HISS run on N_O in amorphous In-Ga-Zn-O (In:Ga:Zn = 2:2:1), O site, originally CN = 3 with r(O–Ga) = 1.85, 1.86 Å and r(O–In) = 2.25 Å (remark: a learned potential made the glass; not checked against measurements, and a related check on crystals missed; a single hole may be bound too weakly; one site in one model; includes a lasting rearrangement of the glass) finished: effective correlation energy U = 0.53 eV
HISS run on an interstitial O2 molecule in amorphous Ga-Zn oxide (Ga:Zn = 1:1), at a site beside a void where it rests at charge 0 as a triplet O2 molecule, with O bonded to Zn at 2.36 Å, and O bonded to no metal (remark: a learned potential made the glass; not checked against measurements, and a related check on crystals missed; one site in one model) finished: effective correlation energy U = 0.24 eV